Calculated properties

- Ir3CuZn4 in I4/mmm: HSE ΔHf -0.24 eV atom⁻¹
- MnGa3 in P4_2/mnm, (100) surface plane, 6.2 Å thick film: GGA-PBEsol (remark: doubtful) density of states within about 0.2 eV of the Fermi energy 0.530 states/eV per atom, spin polarization around the Fermi energy 16.34 %, maximum local spin moment 2.782 Bohr magnetons
- RbBeCl3 in Cmc21, neutral Be vacancy, 30-atom cell: r²SCAN average outward movement of the atoms coordinating the defect site -0.238 Å, largest displacement of a host atom 1.448 Å
- TiNbSi in Ima2: vdW-DF-cx (remark: doubtful: it includes the strain energy of another functional's geometry) enthalpy of mixing ΔH_mix from the I4/mcm end members Ti2Si and Nb2Si -24.42 meV/atom
- BiIn2GaS6 in P2_1/m, (010) surface plane, 5.7 Å thick film: HISS+SOC EA 4.69 eV
- Mg2TiAu3 in P4/mmm: MS-PBEl total magnetic moment per atom 0.17 μ_B/atom
- LuIrAl in P-62m, (10-10) surface plane, 12.0 Å thick film: HSE work function Φ 3.14 eV
- Au4AgCu2Sn5 in P3m1, Ga substituting for Au (site 2 of 4), 1 in 12: DFT-LDA (remark: doubtful: it includes the strain energy of another functional's geometry) ΔE_sub 0.28 eV
- Sn5Ge4Si in Cm, neutral Sn vacancy (site 5 of 5), relative to the pure elements, supercell of 30 atoms: GGA-PBEsol formation enthalpy 2.19 eV
- Pt3Ag7 in Pmm2: HSE (remark: doubtful: it includes the strain energy of another functional's geometry) ΔHf 0.01 eV atom⁻¹
- Ca2RhPt3Ga4 in P-4m2: r²SCAN+D3(BJ) density of states within about 0.4 eV of the Fermi energy 0.374 states/eV per atom
- α-potassium octahydrotriborate, Ga incorporated on the B sublattice (4-fold site), 1/12 substitution: mBJ calculated largest Eg near the Fermi energy 7.700 eV, calculated E_gap (HOMO-LUMO) 7.700 eV
- Sr2Pd3 in C2/c, Ca substituting for Sr, 1 in 12: r²SCAN ΔE_sub -0.05 eV
- Hf2TiGe2 in P4/mbm: r²SCAN+SOC (remark: doubtful: it includes the strain energy of another functional's geometry) ΔHf -0.75 eV atom⁻¹
- Zn5Te3Se2 in C2: GGA-PBEsol Te–neighbour distance averaged over the 4 closest atoms 2.617 Å
- Hf3Pt2Se10 in C2/m: PET-OMat-S+D3(BJ) (machine-learned potential) bulk modulus B 35 GPa
- La5Pd5Zn2 in C2/m, neutral Pd on the Zn site, supercell size: 36 atoms: r²SCAN density of states within about 0.4 eV of the Fermi energy 0.622 states/eV per atom
- wolframite-type gallium niobate: OFR2 ΔHf -2.44 eV atom⁻¹
- AlGa3As3Sb in Cm: MACE-MPA-0 (machine-learned potential) ΔHf -0.31 eV atom⁻¹
- MgZn2O3 in Amm2, neutral Mg on the Zn site (site 4 of 4), relative to the pure elements, supercell of 24 atoms: LAK (remark: doubtful: it includes the strain energy of another functional's geometry) formation enthalpy -2.56 eV
- Pd7Au in Fm-3m, Zn incorporated on the Pd sublattice (next to 2 Au and 10 Pd), 1/28 substitution: PET-OMat-S (machine-learned potential) ΔE_sub -1.41 eV
- Ba3Ag3AuIn2 in Cm: PET-MAD-S 1.6 (machine-learned potential) V/N 30.1 Å^3/atom
- Mo6PtNi in P4/mmm, Nb incorporated on the Mo sublattice (next to 8 Mo and 4 Ni), 1/24 substitution: GGA-PBEsol density of states within about 0.4 eV of the Fermi energy 0.895 states/eV per atom
- hexagonal perovskite Ba5Nb4O15, P incorporated on the O sublattice (site 3 of 3), 1/15 substitution: r²SCAN (remark: doubtful: the moment doesn't fit the electron count, so bands are partly filled on this k-mesh) net spin magnetic moment per cell 0.502 Bohr magnetons, maximum local spin moment 0.181 Bohr magnetons